DFT results

Formula, Space group, Theory, Remark, Energy of formation [eV/atom]
tetragonal Ca2Cr2GeO7, P-42_1m, PBE+U, -, -2.46
tetragonal lanthanum oxide iodide, P4/nmm, r²SCAN+rVV10, doubtful: it includes the strain energy of another functional's geometry, -3.27